Calculated properties

Q: What does PBE0-D3(BJ) give for gaseous Ir(triaz)3 (triaz: 1,3-diisopropyltriazenido)?
A: The dipole moment is 0.37 D, the HOMO eigenvalue is -5.33 eV, the calculated E_gap (HOMO-LUMO) is 4.93 eV, the E_ZPVE is 1623.0 kJ mol⁻¹, the standard molar entropy S°_m(298 K) is 862 J/(mol K) and the calculated harmonic wavenumber of the strongest IR absorption band is 1416 cm-1.

Q: What does r2SCAN+rVV10//rev-vdW-DF2 give for the reaction Mo(N(CH3)2)4(g) + 4 HI(g) → Mo(s) + 2 CH3NCH2(g) + 4 CH3I(g) + 2 NH3(g) (remark: this method missed its lab check, putting depositions too far uphill)?
A: The electronic reaction energy ΔEr is -0.33 eV, the Gibbs reaction energy at 200 °C, all gases at 1 bar each is -2.62 eV, the Gibbs reaction energy at 300 °C, all gases at 1 bar each is -3.12 eV and the Gibbs reaction energy at 400 °C, all gases at 1 bar each is -3.61 eV.

Q: What does rev-vdW-DF2 give for the reaction SiBr* → Br* + Si* on Si-terminated HfSi(210) (axes b < c < a) (remark: not checked against measurements)?
A: The reaction energy for separately adsorbed reactants and products is -0.42 eV.

Task: estimate the r²SCAN result for wurtzite AlN doped with 83.3% Ga on the cation sites (stress-free, one quasi-random Ga40Al8N48 cell).
Answer: open-circuit longitudinal sound velocity along the c axis 8.49 km s⁻¹

Q: What does rev-vdW-DF2//r2SCAN+rVV10 give for XeF2 on amorphous SiO2 with 4.1 Si-CH3 groups/nm² (coverage 0.69 per nm², intact) (remark: not checked against measurements; one small patch, and a learned potential made the glass; at best metastable, as a reacted form is lower in r2SCAN+rVV10)?
A: The Ead (negative values indicate attraction to the surface) is -0.34 eV.

Task: estimate the r2SCAN+rVV10 result for an isolated slab with 6 metal-atom layers built from bulk ferroelectric Pca21 ZrO2 in the (100) orientation (polar axis c, 1×2 cell, bare, doped with 2 N for O and 1 O vacancy per 51 Å² cell, dopants in the second cation layer) (remark: not checked against measurements; the doped film is only metastable; the k-mesh can miss a band edge).
Answer: dopant-side surface ionization potential 7.30 eV, ionisation potential of the surface furthest from the dopants 7.12 eV, electron affinity χ on the dopant side 3.75 eV, surface electron affinity on the side of the slab furthest from the dopant atoms 3.57 eV and calculated bandgap (counting any surface states) 3.5 eV

Q: What does PBE0-D3(BJ)//ωB97X-D3(BJ) give for the gas-phase dissociative electron attachment e⁻ + TaCl4(NEtMe) → TaCl4 + NEtMe⁻ (remark: not checked against measurements)?
A: The thermochemical threshold Eth(0 K) is 2.69 eV.

Task: estimate the LAK ΔSCF on r2SCAN geometries result for a metal with a share of the trapped electrons at an O vacancy holding one H (charge -1; with two electrons trapped on metals) in amorphous In-Ga-Zn-O (In:Ga:Zn = 4:2:3) (remark: not checked against measurements; a learned potential made the glass; without the cell's charged background, about 0.2 eV higher per unit of positive charge; most sites may ionize in a larger cell; most sites are probably less stable than at charge +1).
Answer: mean shift in Zn 2p core-electron binding energy (ΔCEBE) across 4 sites where the atom is zinc, measured from that element's average in the defect-free film -0.18 eV, lowest Zn 2p binding energy shift among 4 Zn sites with respect to the Zn average in the defect-free film -0.39 eV and ΔBE(Zn 2p) relative to the Zn mean in the defect-free film (max of 4 Zn sites) 0.12 eV

Task: estimate the transition-state theory on rev-vdW-DF2//r2SCAN+rVV10 result for MoCl5 adsorbed on a full inhibitor layer of acetylacetone (enol) (bound by Hacac + OH* → C5H7O2* + H2O; 2.0 per nm²) on amorphous TiO2 with 4.1×10¹⁴ OH/cm² (1.46 nm² cell, gas at 10 Pa) (remark: not checked against measurements; one patch of a glass that a learned potential made; with estimated vibrations).
Answer: log10 of the equilibrium fractional coverage by the intact molecule at 400 °C, ignoring reactions -8.0

Q: What does HSE06 on r2SCAN geometries give for Tl-doped SiGe (F-43m, 6.25% of Si sites substituted, 1.5×10²¹ cm⁻³) (ordered alloy, periodic array of neutral dopants, at the undoped r2SCAN lattice, no spin-orbit coupling) (remark: not checked against measurements)?
A: The L-valley energy relative to the conduction band minimum in the undoped host is 0.426 eV and the doping-induced shift of the L valley relative to the conduction band edge is 0.033 eV.

Q: What does RPBE on r2SCAN geometries give for the intrinsic fault in the (111) stacking of a random fcc Ag0.75Mg0.25 alloy (without segregation) (remark: the same calculation in r2SCAN missed its lab check)?
A: The excess energy of the fault per unit area is 4.9 mJ/m².

Task: estimate the PBE0-D3(BJ)/SMD//B3LYP-D4 result for Si–N bond cleavage in Si(NH2)3-NHSiH3 (silicon nitride cluster model) via acid hydrolysis with aqueous H3O⁺ (3 further explicit waters, etchant at 1 mol/L, associative path) (remark: this method missed its lab check; probably overstates the barrier, as another protonated group would leave first; another path, with a much lower barrier, may be taken instead; ωB97M-V's Si-N barriers are far below those from measured etch rates).
Answer: largest free energy barrier at 25 °C measured from the reactants or any preceding minimum 58.1 kJ mol⁻¹ and base-10 logarithm of the per-bond Eyring rate in s⁻¹ at 25 °C and an etchant concentration of 1 mol L⁻¹ 2.6

Task: estimate the ωB97M-V/C-PCM//B3LYP-D4 with no outer waters and a literature proton hydration energy result for the aqueous half-reaction [Cu(C2H6O7P2)(H2O)3] + e⁻ ⇌ [Cu(C2H6O7P2)(H2O)]⁻ + 2 H2O (ligand, in any protonation state: 1-hydroxyethane-1,1-diphosphonate) (remark: the same calculation in ωB97M-V/SMD missed its lab check).
Answer: standard potential E° vs. SHE 0.35 V

Q: What does rev-vdW-DF2 give for adsorbed CCHCH(O)CHCHC on Ru(10-15)?
A: The q_Bader(ads) is -1.65 e, the work function shift on adsorption at 1 adsorbate per 1.35 nm² is -0.19 eV and the highest harmonic vibrational frequency of the adsorbate is 2989 cm-1.

Task: estimate the PBEsol result for S segregated to the coincidence interface between Cu(111) and Ti(0001) (one solute atom per 0.66 nm², matched at 4:3 surface cells, rotated by 30°, Ti strained by -0.6% and -0.6%) (remark: the same calculation in r2SCAN missed its lab check; an idealized interface, with no sites tried inside the Ti; the conductor would break within itself first).
Answer: Rice-Wang strengthening energy per solute atom (positive = strengthening, negative = embrittling), solute remaining on the Ti surface -2.94 eV

Q: What does r2SCAN+rVV10 with HSE06 band edges give for Ca(W) in 2H-WSe2 (P6_3/mmc) (with the pure elements as reservoirs) (remark: not checked against measurements)?
A: The formation energy with the Fermi level at midgap is 1.13 eV and the lowest-formation-energy charge state at midgap is -1 e.

Q: What does scalar-relativistic MP2 give for an isolated pair of neutral Fe and Sb atoms (lowest electronic state found, relative to the separate atoms) (remark: not checked against measurements)?
A: The pair potential V(r) at r = 0.7 Å is 634.7 eV, the pair potential V(r) at r = 0.8 Å is 392.3 eV, the pair potential V(r) at r = 0.9 Å is 252.1 eV, the pair potential V(r) at r = 1 Å is 162.1 eV, the pair potential V(r) at r = 1.1 Å is 103.6 eV and the pair potential V(r) at r = 1.3 Å is 39.96 eV.

Q: What does HISS give for nitrogen vacancy (V_N) in the vicinity of the Si4O5N2/Si(001) interface (3.7 Å into the amorphous Si4O5N2 from interface 2, at a site bonded to 3 Si) (remark: one site in one model; the defect moves or rebonds away from this site; the same calculation in HSE06 missed its lab check)?
A: The U_eff (q = 0) is -1.09 eV.

Task: estimate the r²SCAN result for an O vacancy near the interface of amorphous ZrO2 on amorphous Al2O3 (0.9 Å into the amorphous Al2O3 from interface 1, total charge +1, reaction: H in the O vacancy → the vacancy + H on a nearby anion) (remark: one path at one site in one model; not checked against measurements).
Answer: Ea (forward) 3.13 eV

Task: estimate the LAK ΔSCF on r2SCAN geometries result for a Pt atom (bonded to 12 Pt at 2.73 to 2.85 Å; 4.5 Å into the electrode from the electrode's outer plane) in a stack of amorphous SiO2 between Pt(111) electrodes (remark: atoms' shifts narrowly missed their lab check; one small model of the interface; the stack has a lower, rebuilt form).
Answer: relative Pt 4f binding energy (mean line inside the electrode set to zero) 0.01 eV

Task: estimate the r²SCAN result for tetragonal (P42/nmc) HfO2 with Mo on 12.5% of the cation sites and compensating vacancies on 6.25% of the cation sites (stress-free, one quasi-random Hf26Mo4O64 cell) (remark: the same calculation in r2SCAN+rVV10 missed its lab check; the tetragonal cell is distorted, and is tetragonal only on average).
Answer: energy relative to the polar orthorhombic Pca2_1 phase 0.2 meV per formula unit

Task: estimate the B2GP-PLYP-D3(BJ)//ωB97X-D3(BJ) result for the gas-phase ion-pair formation e⁻ + Ru(CO)2(PMe3) → Ru(CO)(PMe3)⁻ + CO⁺ + e⁻ (remark: not checked against measurements).
Answer: thermochemical threshold Eth(0 K) 15.22 eV

Task: estimate the LAK + Boltzmann transport with a constant mean free path result for TaRhTe4 (Pmn21) (r2SCAN structure, axes a < b < c) (remark: the same calculation in r2SCAN missed its lab check; without dispersion, so weakly bound layers or chains may lie too far apart; its Fermi surface is small, so slight doping could change this greatly; so anisotropic that a polycrystal's value can lie far from the mean).
Answer: normal Hall coefficient at 295 K (low field along a, negative for n-type conduction) 381 ×10⁻¹⁰ m³/C, normal Hall coefficient at 295 K (low field along b, negative for n-type conduction) 147 ×10⁻¹⁰ m³/C, low-field ordinary Hall coefficient RH at 295 K for B ∥ c -124 ×10⁻¹⁰ m³/C and low-field ordinary Hall constant at 295 K, averaged over field directions (positive if hole-like) 135 ×10⁻¹⁰ m³/C

Q: What does rev-vdW-DF2 give for star-C4 adsorbed on Rh(111) (star-C4: three bare carbon atoms around a fourth)?
A: The d(C_ads–Rh_surf), shortest is 1.99 Å and the internal C-C bond length of the adsorbate is 1.51 Å.

Task: estimate the ωB97M-V//ωB97X-D3(BJ) result for the gas-phase silylation InCl3 + Si2H6 → In(SiH3)Cl2 + SiH3Cl.
Answer: κ_Eckart (highest TS, 100 °C) 1, κ_Eckart (highest TS, 200 °C) 1, κ_Eckart (highest TS, 300 °C) 1 and κ_Eckart (highest TS, 400 °C) 1

Task: estimate the r²SCAN result for an O atom (bonded to 1 In, 1 Ga and 1 Zn; 3.13 Å from the defect) at an O vacancy holding two H (charge +2; as one H on metal and a hydroxyl; the missing O was bonded to 2 In and 2 Zn; nearest metals Zn at 1.9 Å, Zn at 2.0 Å, In at 2.3 Å, In at 2.7 Å and Ga at 3.5 Å) in low-density a-InGaZnO4 (ρ = 5.24 g/cm³) (remark: not checked against measurements; a learned potential made the glass; without the cell's charged background, about 0.2 eV higher per unit of positive charge; with the core hole its sign may differ).
Answer: initial-state O 1s core-level binding energy shift relative to the O average in the defect-free film 0.17 eV and O 1s binding energy shift in the initial-state approximation, relative to the same atom without the defect 0.07 eV

Q: What does r2SCAN+rVV10 give for polar orthorhombic (Pca21) HfO2 with Y on 12.5% of the cation sites, Si on 6.25% of the cation sites and compensating vacancies on 3.12% of the O sites (stress-free, one quasi-random Hf26Y4Si2O62 cell) (remark: the polar phase is strongly distorted)?
A: The Y effective coordination number is 6.7, the average bond length of Y is 2.280 Å, the Hf effective coordination number is 6.3, the average bond length of Hf is 2.115 Å, the Si effective coordination number is 4.0 and the average bond length of Si is 1.664 Å.

Task: estimate the PBEsol ΔSCF on HSE06 geometries result for a Si atom (bonded to 4 O at 1.61 to 1.63 Å; 4.9 Å from the defect's centre; 5.0 Å into the amorphous SiO2 from the interface) at a Si dangling bond (backed by three O) (charge 0; spin moment 1 μB; 4.3 Å into the amorphous SiO2 from the interface) in a stack of Si0.75Ge0.25(110)/SiO2 heterostructure with the Si0.75Ge0.25 epitaxially strained to Si (remark: atoms' shifts narrowly missed their lab check; one small model of the interface; the frozen core made Si's shifts 12% too large in test molecules).
Answer: Si 2p chemical shift due to initial-state effects, relative to the same atom in the defect-free system 0.00 eV and core-hole screening contribution to the Si 2p shift with respect to the same atom in the absence of the defect 0.00 eV

Q: What does r2SCAN+rVV10 give for (CH3)3SiN(CH3)2 adsorbed on bare Ni(111) (coverage 1.20 per nm², intact)?
A: The surface preparation energy (distortion to the adsorption geometry) is 0.22 eV, the adsorbate deformation energy is 0.25 eV, the interaction energy of adsorbate and substrate frozen in their adsorbed geometries is -1.63 eV and the non-local van der Waals contribution to the adsorption energy is -0.68 eV.

Task: estimate the LAK + Boltzmann transport with a constant mean free path result for Li2Ni12P7 (P-6) (r2SCAN structure) (remark: the same calculation in r2SCAN missed its lab check; a component's sign depends on the scattering that is assumed; so anisotropic that a polycrystal's value can lie far from the mean).
Answer: normal Hall coefficient at 295 K (low field along a, negative for n-type conduction) 3.07 ×10⁻¹⁰ m³/C, low-field ordinary Hall coefficient RH at 295 K for B ∥ c 0.663 ×10⁻¹⁰ m³/C and low-field ordinary Hall constant at 295 K, averaged over field directions (positive if hole-like) 2.27 ×10⁻¹⁰ m³/C

Q: What does r2SCAN+rVV10 give for a surface Ta atom (bonded to 6 N; 4.1 Å below the surface's top heavy atom; one of 12 alike) of θ-TaN(0001), with a full layer of NH in the places of the next N (remark: an idealized termination)?
A: The distance from Ta to its nearest bonded N neighbour is 2.20 Å and the maximum bond distance r_max(Ta–N) is 2.23 Å.

Task: estimate the DD-PBE0 on HSE06 geometries result for a V(Zn)-V(O) pair in wurtzite ZnO (P6_3mc) (charge +1, spin 1/2, about C1 symmetry, nucleus: Zn with 4 O at 1.93 to 1.99 Å, 1.99 Å from the atom with the most spin).
Answer: quadrupole coupling constant of ⁶⁷Zn 15.2 MHz and spin-up minus spin-down electron count in the atom's Voronoi cell 0.007 electrons